Simulation summary

* wz-BeO with a cation-site Zn concentration of 33.3%, 0 GPa, one Be32Zn16O48 quasirandom supercell, lowest of the unconstrained ferroelectric switching paths found, 48 formula units: r2SCAN (remark: not checked against measurements) transition-state energy for polarization switching, relative to the initial polar state 38.1 meV per formula unit
* Hf0.5Zr0.5O2 (polar orthorhombic, No. 29) doped with La on 3.12% of cation sites and F on 1.56% of anion sites, no applied stress, one quasirandom Zr16Hf15LaO63F supercell, single-domain homogeneous reversal by way of the T phase (P4_2/nmc): LDA (remark: not checked against measurements) transition-state energy for polarization switching, relative to the initial polar state 52.0 meV per formula unit, end-point energy difference of the switching path (final minus initial) at fixed dopant arrangement 3.0 meV per formula unit, ferroelectric polarization Ps along c, half of the total reversal 2P_s 54.0 μC cm⁻²
* wurtzite Al0.75Sc0.25N with Hf on 2.08% of the cation sites and C on 2.08% of the anion sites, stress-free, one quasi-random Al35Sc12HfCN47 cell, uniform polarization reversal through the layered hexagonal structure: PBEsol (remark: not checked against measurements) transition-state energy for polarization switching, relative to the initial polar state 77.9 meV per formula unit, end-point energy difference of the switching path (final minus initial) at fixed dopant arrangement 1.5 meV per formula unit, ferroelectric polarization Ps along c, half of the total reversal 2P_s 112.3 μC cm⁻²
* wurtzite Al0.75Sc0.25N with Si on 6.25% of the cation sites and compensating vacancies on 2.08% of the cation sites, (0001) film at 0% biaxial strain, one quasi-random Al32Sc12Si3N48 cell, uniform polarization reversal through the layered hexagonal structure: LDA (remark: not checked against measurements) transition-state energy for polarization switching, relative to the initial polar state 242.3 meV per formula unit, end-point energy difference of the switching path (final minus initial) at fixed dopant arrangement -1.6 meV per formula unit, ferroelectric polarization Ps along c, half of the total reversal 2P_s 116.5 μC cm⁻²
* HfO2:(Sr,Ta) in the polar Pca2₁ phase, on 3.12% and 6.25% of cation sites respectively, stress-free, one SQS (Hf29Ta2SrO64), homogeneous switching, polar layers become spacers and spacers become polar: r2SCAN+rVV10 (remark: not checked against measurements; another path to the same state is lower) transition-state energy for polarization switching, relative to the initial polar state 78.1 meV per formula unit
* polar orthorhombic (Pca21) Hf0.5Zr0.5O2 with Ge on 3.12% of the cation sites and Ti on 3.12% of the cation sites, stress-free, one quasi-random Hf15Zr15GeTiO64 cell, uniform polarization reversal with the polar and spacer layers swapping roles: r2SCAN+rVV10 (remark: not checked against measurements; another path to the same state is lower) transition-state energy for polarization switching, relative to the initial polar state 62.2 meV per formula unit
* polar orthorhombic (Pca21) HfO2 with Gd on 6.25% of the cation sites and compensating vacancies on 1.56% of the O sites, uniform switching through the tetragonal structure, (111) film, ε_biax = 0%, one quasirandom Hf30Gd2O63 cell: r2SCAN (remark: not checked against measurements; the tetragonal structure is distorted) transition-state energy for polarization switching, relative to the initial polar state 58.1 meV per formula unit, end-point energy difference of the switching path (final minus initial) at fixed dopant arrangement 23.3 meV per formula unit, ferroelectric polarization Ps along c, half of the total reversal 2P_s 47.3 μC cm⁻²
* polar orthorhombic (Pca21) Hf0.25Zr0.75O2 with Y on 6.25% of the cation sites and compensating vacancies on 1.56% of the O sites, stress-free, one quasi-random Zr23Hf7Y2O63 cell, uniform polarization reversal with the polar and spacer layers swapping roles: r2SCAN+rVV10 (remark: not checked against measurements) transition-state energy for polarization switching, relative to the initial polar state 38.1 meV per formula unit, end-point energy difference of the switching path (final minus initial) at fixed dopant arrangement 15.7 meV per formula unit, ferroelectric polarization Ps along c, half of the total reversal 2P_s 48.1 μC cm⁻²
* polar orthorhombic (Pca21) ZrO2, (101) film at -3% biaxial strain, uniform polarization reversal with oxygen crossing the cation planes, through Pbcm: r2SCAN (remark: not checked against measurements) transition-state energy for polarization switching, relative to the initial polar state 106.8 meV per formula unit, ferroelectric polarization Ps along c, half of the total reversal 2P_s 64.9 μC cm⁻²
* HfO2:(Sc,P) in the polar Pca2₁ phase, on 3.12% and 3.12% of cation sites respectively, 0 GPa, one Hf30ScPO64 quasirandom supercell, lowest of the unconstrained ferroelectric switching paths found, 32 formula units: LDA (remark: not checked against measurements) transition-state energy for polarization switching, relative to the initial polar state 41.2 meV per formula unit
* polar orthorhombic (Pca21) ZrO2 with Mg on 6.25% of the cation sites and compensating vacancies on 3.12% of the O sites, (111) film at 0% biaxial strain, one quasi-random Zr30Mg2O62 cell, uniform polarization reversal with oxygen crossing the cation planes, through Pbcm: r2SCAN (remark: not checked against measurements) transition-state energy for polarization switching, relative to the initial polar state 160.8 meV per formula unit, end-point energy difference of the switching path (final minus initial) at fixed dopant arrangement 21.8 meV per formula unit, ferroelectric polarization Ps along c, half of the total reversal 2P_s 72.7 μC cm⁻²
* wurtzite polymorph of Zn0.67Mg0.33O missing 4.17% of its lattice oxygen with the resulting vacancies uncompensated, 0 GPa, one Zn32Mg16O46 quasirandom supercell, lowest of the unconstrained ferroelectric switching paths found, 48 formula units: r2SCAN+rVV10 (remark: not checked against measurements; the saddle is unconfirmed) transition-state energy for polarization switching, relative to the initial polar state 55.2 meV per formula unit
* Na/B co-substituted wurtzite ZnO with cation-site fractions of 4.17% Na and 4.17% B, 0 GPa, one Zn44Na2B2O48 quasirandom supercell, lowest of the unconstrained ferroelectric switching paths found, 48 formula units: r2SCAN+rVV10 (remark: not checked against measurements) transition-state energy for polarization switching, relative to the initial polar state 56.6 meV per formula unit
* polar orthorhombic (Pca21) Hf0.5Zr0.5O2 with Ba on 3.12% of the cation sites and compensating vacancies on 1.56% of the O sites, uniform switching through the tetragonal structure, (111) film, ε_biax = 0%, one quasirandom Zr16Hf15BaO63 cell: r2SCAN+rVV10 (remark: not checked against measurements) transition-state energy for polarization switching, relative to the initial polar state 69.3 meV per formula unit, end-point energy difference of the switching path (final minus initial) at fixed dopant arrangement 53.8 meV per formula unit, ferroelectric polarization Ps along c, half of the total reversal 2P_s 47.9 μC cm⁻², spontaneous polarization along the film normal 27.9 μC cm⁻²
* wz-ZnO with a cation-site Be concentration of 25%, (0001) film, in-plane biaxial strain +2%, a single quasi-random Zn36Be12O48 configuration, best (lowest) unconstrained path found for reversing P in 48 f.u.: HSE06 on r2SCAN+rVV10 geometries (remark: not checked against measurements) transition-state energy for polarization switching, relative to the initial polar state 44.5 meV per formula unit
* Hf0.5Zr0.5O2:(Al,P) in the polar Pca2₁ phase, on 3.12% and 3.12% of cation sites respectively, stress-free, one SQS (Hf15Zr15AlPO64), homogeneous switching, polar layers become spacers and spacers become polar: HSE06 on r2SCAN+rVV10 geometries (remark: not checked against measurements; the band's highest image may be no saddle; may be too low, as this method's own top may lie elsewhere; another path to the same state is lower) transition-state energy for polarization switching, relative to the initial polar state 31.9 meV per formula unit